DFT results

DFT-PBEsol run on hcp Pd, (0001) facet, 4.6 Å thick film finished: average nearest-neighbor distance = 2.725 Å, film thickness measured between the outermost atomic centers = 2.270 Å, minimum distance between any two atoms = 2.725 Å
PBE+D3(BJ) run on BiSbS3 (Cm), sheet, 2 layers finished: average nearest-neighbor distance = 2.561 Å, height difference Δz between the highest and lowest atoms = 15.51 Å, average spacing between adjacent layers = 8.923 Å
rVV10 run on Mn2SbPSe6 (#146), nanosheet, number of layers: 2 finished: average nearest-neighbor distance = 2.462 Å, height difference Δz between the highest and lowest atoms = 10.23 Å, average spacing between adjacent layers = 6.571 Å
DFT-PBE run on Ti2VCN2 (P-3m1), (10-10) surface, 5.2 Å film (remark: doubtful) finished: average nearest-neighbor distance = 1.939 Å, film thickness measured between the outermost atomic centers = 4.092 Å, minimum distance between any two atoms = 1.828 Å
DFT-PBEsol run on GaAl5N6, slab cut parallel to the (10-10) plane, film thickness ca. 9 Å, Miller–Bravais indices {11-20} in the hexagonal parent, B substitution at the outermost Al positions finished: average nearest-neighbor distance = 1.702 Å, height difference Δz between the highest and lowest atoms = 6.986 Å, nearest-neighbour distance from a substitution site to the rest of the slab = 1.499 Å
DFT-PBEsol run on ordered In0.5Al0.5N (#122), (110) facet, 10.0 Å thick film finished: average nearest-neighbor distance = 1.921 Å, film thickness measured between the outermost atomic centers = 8.644 Å, minimum distance between any two atoms = 1.799 Å
DFT-PBE run on Ta2PdS3TeSe2, nanosheet finished: average nearest-neighbor distance = 2.480 Å, height difference Δz between the highest and lowest atoms = 4.056 Å, unit-cell edge length a = 3.341 Å, b-axis lattice constant = 18.73 Å, mean separation ⟨d⟩ between selenium and its 3 closest neighbors = 2.640 Å, mean separation ⟨d⟩ between tellurium and its 3 closest neighbors = 2.786 Å
DFT (LDA) run on VWO4 (#65), (010) facet, 6.7 Å thick film finished: average nearest-neighbor distance = 1.874 Å, film thickness measured between the outermost atomic centers = 6.625 Å, minimum distance between any two atoms = 1.766 Å
DFT-PBEsol run on MnFePdNi (P4mm), (110) surface, 5.7 Å film finished: average nearest-neighbor distance = 2.468 Å, film thickness measured between the outermost atomic centers = 4.161 Å, minimum distance between any two atoms = 2.383 Å
DFT (LDA) run on Ni2CoSi6 (#71), (100) facet, 5.6 Å thick film finished: average nearest-neighbor distance = 2.281 Å, film thickness measured between the outermost atomic centers = 3.820 Å, minimum distance between any two atoms = 2.247 Å
DFT-PBE run on TiVSi4 (Amm2), (010) surface, 8.7 Å film finished: average nearest-neighbor distance = 2.463 Å, film thickness measured between the outermost atomic centers = 7.332 Å, minimum distance between any two atoms = 2.383 Å
r2SCAN+D3(BJ) run on BiSb3Se4Te2 (#6), nanosheet, number of layers: 2 finished: average nearest-neighbor distance = 2.816 Å, height difference Δz between the highest and lowest atoms = 17.19 Å, average spacing between adjacent layers = 9.949 Å
DFT-PBE run on ordered PbS0.5Se0.25Te0.25 (#160), (11-20) facet, 8.8 Å thick film finished: average nearest-neighbor distance = 2.833 Å, film thickness measured between the outermost atomic centers = 7.253 Å, minimum distance between any two atoms = 2.750 Å
PBE+D3(BJ) run on BiSb3Te6 (#6), nanosheet, 1-layer slab finished: average nearest-neighbor distance = 3.020 Å, height difference Δz between the highest and lowest atoms = 7.474 Å, unit-cell edge length a = 4.262 Å, b-axis lattice constant = 7.401 Å
DFT-PBE run on PtIrO4 (#113), (100) facet, 9.1 Å thick film finished: average nearest-neighbor distance = 1.971 Å, film thickness measured between the outermost atomic centers = 9.005 Å, minimum distance between any two atoms = 1.927 Å
DFT-PBEsol run on Al4CoLa (#51), (001) facet, 6.9 Å thick film finished: average nearest-neighbor distance = 2.554 Å, film thickness measured between the outermost atomic centers = 5.235 Å, minimum distance between any two atoms = 2.293 Å